Q: What does GGA-PBE give for half-Heusler PdMnSb (AFM, alternating (001) planes)?
A: The density is 7.753 g/cm³ and the mean distance to the nearest neighbour is 2.701 Å.